Calculations on a sodium substitutional on antimony (Na_Sb) in ordered Sb2Se2.625S0.375 (No. 2) with the study of a defect (r2SCAN+rVV10, against HSE06's band edges) yield a defect formation energy for a midgap Fermi level, minimized over the allowed atomic chemical potentials of 0.21 eV. With the study of a defect (r2SCAN, against HSE06's band edges), we obtain for interstitial Cu in ZnSnAsP (I212121) a defect formation energy for a midgap Fermi level, minimized over the allowed atomic chemical potentials of 1.21 eV and an interstitial E_f at EF = Eg/2 (elemental chemical potential) of 1.21 eV. With the study of a defect (r2SCAN+rVV10, against HSE06's band edges, with one trapped carrier's self-interaction removed), we obtain for an arsenic substitutional on selenium (As_Se) in Mg4TeSe2S (No. 115) a defect formation energy for a midgap Fermi level, minimized over the allowed atomic chemical potentials of 0.78 eV. With the study of a defect (r2SCAN, against HSE06's band edges, with one trapped carrier's self-interaction removed), we obtain for interstitial Na in Mg2Ti3O8 (P63mc) a defect formation energy for a midgap Fermi level, minimized over the allowed atomic chemical potentials of -0.61 eV and a sodium interstitial defect formation energy relative to the pure element, with the Fermi level at midgap of -1.98 eV. With the study of a defect (r2SCAN, against HSE06's band edges), we obtain for the oxygen vacancy (V_O) in Ba4ZrO6 (No. 167) a defect formation energy for a midgap Fermi level, minimized over the allowed atomic chemical potentials of -0.97 eV. With the study of a defect (r2SCAN, against HSE06's band edges), we obtain for interstitial H in Rb3TcN3 (P21/c) a defect formation energy for a midgap Fermi level, minimized over the allowed atomic chemical potentials of 1.07 eV and a formation energy of interstitial H⁺ with the Fermi level at the valence band maximum of -0.05 eV. With the study of a defect (r2SCAN+rVV10, against HSE06's band edges), we obtain for Li on In's site in In7Te10 (R32) a defect formation energy for a midgap Fermi level, minimized over the allowed atomic chemical potentials of 0.94 eV. With the study of a defect (r2SCAN+rVV10, against HSE06's band edges), we obtain for interstitial manganese (Mn_i) in cubic RuO4 a defect formation energy for a midgap Fermi level, minimized over the allowed atomic chemical potentials of 2.53 eV and an interstitial E_f at EF = Eg/2 (elemental chemical potential) of -3.70 eV. Calculations on an iron substitutional on gallium (Fe_Ga) in SrGa2O4 (No. 14) with the study of a defect (r2SCAN, against HSE06's band edges) yield a defect formation energy for a midgap Fermi level, minimized over the allowed atomic chemical potentials of 0.28 eV. Calculations on a strontium substitutional on gallium (Sr_Ga) in ordered Ga0.5Al0.5Sb (No. 160) with the study of a defect (r2SCAN, against HSE06's band edges) yield a defect formation energy for a midgap Fermi level, minimized over the allowed atomic chemical potentials of 2.47 eV and a defect formation energy at mid-gap on the lowest-energy site under the most favorable growth conditions of 2.47 eV. Calculations on Sb on Te's site in Te3SeO8 (P-1) with the study of a defect (r2SCAN+rVV10, against HSE06's band edges) yield a defect formation energy for a midgap Fermi level, minimized over the allowed atomic chemical potentials of 0.52 eV. With the study of a defect (r2SCAN, against HSE06's band edges), we obtain for interstitial silicon (Si_i) in hexagonal CdTe (No. 186) a defect formation energy for a midgap Fermi level, minimized over the allowed atomic chemical potentials of 2.71 eV and an interstitial E_f at EF = Eg/2 (elemental chemical potential) of 2.71 eV. Calculations on interstitial Au in PdGe64 (R-3m) with the study of a defect (r2SCAN, against HSE06's band edges) yield a defect formation energy for a midgap Fermi level, minimized over the allowed atomic chemical potentials of 1.80 eV and an interstitial E_f at EF = Eg/2 (elemental chemical potential) of 1.80 eV. Calculations on Sc-site Na in Ba5Sc6O14 (Cmc21, orthorhombic) with the study of a defect (r2SCAN, against HSE06's band edges) yield a defect formation energy for a midgap Fermi level, minimized over the allowed atomic chemical potentials of 0.95 eV. With the study of a defect (r2SCAN, against HSE06's band edges), we obtain for In on Hf's site in Hf2(CN2)N2 (P-3m1) a defect formation energy for a midgap Fermi level, minimized over the allowed atomic chemical potentials of 1.56 eV. With the study of a defect (r2SCAN+rVV10, against HSE06's band edges), we obtain for interstitial chlorine (Cl_i) in Bi3O2Se3 (No. 139) a defect formation energy for a midgap Fermi level, minimized over the allowed atomic chemical potentials of 1.65 eV and an interstitial E_f at EF = Eg/2 (elemental chemical potential) of -0.08 eV. With the study of a defect (r2SCAN, against HSE06's band edges), we obtain for a chromium substitutional on gallium (Cr_Ga) in β-Ga2O3 (No. 12) a defect formation energy for a midgap Fermi level, minimized over the allowed atomic chemical potentials of -0.03 eV. With the study of a defect (r2SCAN, against HSE06's band edges, with one trapped carrier's self-interaction removed), we obtain for interstitial arsenic (As_i) in Mg3BN3 (No. 123) a defect formation energy for a midgap Fermi level, minimized over the allowed atomic chemical potentials of 4.41 eV and an interstitial E_f at EF = Eg/2 (elemental chemical potential) of 3.53 eV. With the study of a defect (r2SCAN, against HSE06's band edges), we obtain for interstitial sulfur (S_i) in In4Sn3O12 (No. 2) a defect formation energy for a midgap Fermi level, minimized over the allowed atomic chemical potentials of -0.23 eV and an interstitial E_f at EF = Eg/2 (elemental chemical potential) of -0.37 eV. With the study of a defect (r2SCAN+rVV10, against HSE06's band edges), we obtain for interstitial Co in Ba2Cu2S3 (C2/m) a defect formation energy for a midgap Fermi level, minimized over the allowed atomic chemical potentials of 2.12 eV and an interstitial E_f at EF = Eg/2 (elemental chemical potential) of 1.88 eV. With the study of a defect (r2SCAN, against HSE06's band edges), we obtain for a rhodium substitutional on molybdenum (Rh_Mo) in Ba7Sr5Mo4N16 (No. 4) a defect formation energy for a midgap Fermi level, minimized over the allowed atomic chemical potentials of 2.23 eV. Calculations on Ag on Zn's site in Cd7ZnTe8 (F-43m) with the study of a defect (r2SCAN+rVV10, against HSE06's band edges) yield a defect formation energy for a midgap Fermi level, minimized over the allowed atomic chemical potentials of 0.08 eV and a defect formation energy at mid-gap on the lowest-energy site under the most favorable growth conditions of 0.08 eV. With the study of a defect (r2SCAN, against HSE06's band edges), we obtain for a tin antisite on the silicon site (Sn_Si) in Be2SnSiAs4 (No. 82) a defect formation energy for a midgap Fermi level, minimized over the allowed atomic chemical potentials of 0.05 eV and a defect formation energy at mid-gap on the lowest-energy site under the most favorable growth conditions of 0.05 eV. With the study of a defect (r2SCAN+rVV10, against HSE06's band edges), we obtain for interstitial cadmium (Cd_i) in Ag2SnTe2Se (No. 36) a defect formation energy for a midgap Fermi level, minimized over the allowed atomic chemical potentials of 1.34 eV and an interstitial E_f at EF = Eg/2 (elemental chemical potential) of 0.20 eV. With the study of a defect (r2SCAN, against HSE06's band edges, with one trapped carrier's self-interaction removed), we obtain for In on Ni's site in Mg6NiO8 (Fm-3m) a defect formation energy for a midgap Fermi level, minimized over the allowed atomic chemical potentials of 2.77 eV and a defect formation energy at mid-gap on the lowest-energy site under the most favorable growth conditions of 2.77 eV. With the study of a defect (r2SCAN+rVV10, against HSE06's band edges, with one trapped carrier's self-interaction removed), we obtain for interstitial nitrogen (N_i) in MgIn2SnAs4 (No. 121) a defect formation energy for a midgap Fermi level, minimized over the allowed atomic chemical potentials of 3.24 eV and an interstitial E_f at EF = Eg/2 (elemental chemical potential) of 2.21 eV. With the study of a defect (r2SCAN, against HSE06's band edges), we obtain for a strontium substitutional on yttrium (Sr_Y) in YWN3 (No. 15) a defect formation energy for a midgap Fermi level, minimized over the allowed atomic chemical potentials of 0.88 eV. With the study of a defect (r2SCAN, against HSE06's band edges), we obtain for a sodium substitutional on lanthanum (Na_La) in weberite-type La3TaO7 (No. 63) a defect formation energy for a midgap Fermi level, minimized over the allowed atomic chemical potentials of 0.01 eV. Calculations on a chromium substitutional on germanium (Cr_Ge) in Ba5Ge2N6 (No. 15) with the study of a defect (r2SCAN, against HSE06's band edges, with one trapped carrier's self-interaction removed) yield a defect formation energy for a midgap Fermi level, minimized over the allowed atomic chemical potentials of 0.29 eV and a defect formation energy at mid-gap on the lowest-energy site under the most favorable growth conditions of 0.29 eV. Calculations on interstitial Li in zinc-blende InAs (F-43m) with the study of a defect (r2SCAN+rVV10, against HSE06's band edges) yield a defect formation energy for a midgap Fermi level, minimized over the allowed atomic chemical potentials of -0.26 eV and an interstitial E_f at EF = Eg/2 (elemental chemical potential) of -1.18 eV. With the study of a defect (r2SCAN, against HSE06's band edges, with one trapped carrier's self-interaction removed), we obtain for a lead substitutional on bismuth (Pb_Bi) in Bi2Ge3O9 (No. 176) a defect formation energy for a midgap Fermi level, minimized over the allowed atomic chemical potentials of 0.33 eV. With the study of a defect (r2SCAN, against HSE06's band edges), we obtain for interstitial O in MgIn2N2 (R-3m) a defect formation energy for a midgap Fermi level, minimized over the allowed atomic chemical potentials of 3.21 eV and an interstitial E_f at EF = Eg/2 (elemental chemical potential) of -1.33 eV.